Computed values

Task: estimate the TM result for $\mathrm{Te_{S}}$ (site 1 of 3) in enargite-type copper(I) tetrathiophosphate (sublattice concentration 1/16) (remark: doubtful: it includes the strain energy of another functional's geometry).
Answer: ΔE$_{sub}$ 1.19 eV

Q: What does r2SCAN give for $\mathrm{Bi_{Ti}}$ in brannerite-type Ti$_2$UO$_6$ (sublattice concentration 1/8) (remark: doubtful: it includes the strain energy of another functional's geometry)?
A: The ΔE$_{sub}$ is 6.53 eV.

Task: estimate the PBEsol result for $\mathrm{F_{O}}$ (next to 1 Cr, 2 Ni and 1 Zn) in NiCrZnO$_4$ (Imma) (sublattice concentration 1/16).
Answer: ΔE$_{sub}$ -0.51 eV

Task: estimate the LDA result for Cd substituting for Ga in MgPd2Ga (P4/mmm) (1 in 8) (remark: doubtful: it includes the strain energy of another functional's geometry).
Answer: ΔE$_{sub}$ 0.35 eV

Q: What does HSE06 give for $\mathrm{Pt_{Ir}}$ in Ga$_2$Ir$_2$LaSr (P$\bar{3}$m1) (sublattice concentration 1/8)?
A: The ΔE$_{sub}$ is -1.02 eV.

Task: estimate the SCAN+rVV10 result for $\mathrm{I_{Se}}$ (next to 4 Cd) in Hg$_3$Cd$_3$S$_4$Se$_2$ (P3m1) (sublattice concentration 1/6) (remark: doubtful: it includes the strain energy of another functional's geometry).
Answer: ΔE$_{sub}$ 0.57 eV

Q: What does r2SCAN+SOC give for $\mathrm{Si_{Ga}}$ in Ga$_4$As$_3$Sb (I$\bar{4}$2m) (sublattice concentration 1/20) (remark: doubtful: it includes the strain energy of another functional's geometry)?
A: The ΔE$_{sub}$ is 1.59 eV.

Task: estimate the r2SCAN+SOC result for $\mathrm{Sc_{Ca}}$ in GaNi$_3$Ca$_2$Si$_4$ (P$\bar{4}$m2) (sublattice concentration 1/8) (remark: doubtful: it includes the strain energy of another functional's geometry).
Answer: ΔE$_{sub}$ -0.65 eV

Q: What does PBEsol give for $\mathrm{Te_{P}}$ in FeRuCaP$_2$ (I$\bar{4}$m2) (sublattice concentration 1/10)?
A: The ΔE$_{sub}$ is 2.21 eV.

Task: estimate the r2SCAN result for $\mathrm{Co_{Ni}}$ in Ni$_2$MgP$_2$ (I4/mmm) (sublattice concentration 1/10).
Answer: ΔE$_{sub}$ 0.19 eV

Q: What does HSE06 give for Zn substituting for Al (6-fold site) in Ti6Al7 (R-3m) (1 in 28) (remark: doubtful: it includes the strain energy of another functional's geometry)?
A: The ΔE$_{sub}$ is 0.23 eV.

Task: estimate the r2SCAN+rVV10 result for $\mathrm{K_{La}}$ in Ni$_2$LaO$_4$ (C2/c) (sublattice concentration 1/4) (remark: doubtful: it includes the strain energy of another functional's geometry).
Answer: ΔE$_{sub}$ 6.52 eV

Task: estimate the MACE-MPA-0 (machine-learned potential) result for Ag substituting for Hf in 1T-HfTe2 (P-3m1) (1 in 9) (remark: doubtful: it includes the strain energy of another functional's geometry).
Answer: ΔE$_{sub}$ 3.29 eV

Task: estimate the PBEsol result for $\mathrm{Pd_{Pt}}$ in PtBaP$_2$ (P2/m) (sublattice concentration 1/8).
Answer: ΔE$_{sub}$ 0.40 eV

Q: What does HSE06 give for $\mathrm{In_{Si}}$ (6-fold site) in benitoite-type BaSi$_4$O$_9$ (sublattice concentration 1/8) (remark: doubtful: it includes the strain energy of another functional's geometry)?
A: The ΔE$_{sub}$ is 6.61 eV.

Task: estimate the r2SCAN+rVV10 result for $\mathrm{Hg_{Cu}}$ in delafossite CuYO$_2$ (R$\bar{3}$m) (sublattice concentration 1/7).
Answer: ΔE$_{sub}$ 1.63 eV

Task: estimate the r2SCAN result for $\mathrm{Mn_{Ni}}$ in IrNiCuS$_4$ (Imma) (sublattice concentration 1/4) (remark: doubtful: the cell isn't fully relaxed).
Answer: ΔE$_{sub}$ -1.27 eV

Q: What does r2SCAN give for $\mathrm{C_{N}}$ in ZnRuBa$_2$N (P4/mmm) (sublattice concentration 1/6)?
A: The ΔE$_{sub}$ is 2.00 eV.

Q: What does HSE06 give for Ag substituting for Ga in V2GaC (P63/mmc) (1 in 8)?
A: The ΔE$_{sub}$ is 1.36 eV.

Task: estimate the r2SCAN result for $\mathrm{Al_{Ge}}$ in PdZrGe (Pnma) (sublattice concentration 1/8).
Answer: ΔE$_{sub}$ 0.62 eV

Task: estimate the PBEsol result for As substituting for Se in Mg4SeTe3 (R3m) (1 in 4).
Answer: ΔE$_{sub}$ 2.68 eV

Task: estimate the r2SCAN+SOC result for $\mathrm{Ge_{Si}}$ in PdZrSi (Pnma) (sublattice concentration 1/8).
Answer: ΔE$_{sub}$ 0.27 eV

Task: estimate the PET-OMAD-S (machine-learned potential) result for $\mathrm{Sb_{Al}}$ (site 1 of 2) in D022 niobium trialuminide (sublattice concentration 1/27).
Answer: ΔE$_{sub}$ 1.55 eV

Task: estimate the HSE06 result for $\mathrm{Ga_{Ge}}$ in PdGeS$_3$ (C2/m) (sublattice concentration 1/6) (remark: doubtful: it includes the strain energy of another functional's geometry).
Answer: ΔE$_{sub}$ 0.66 eV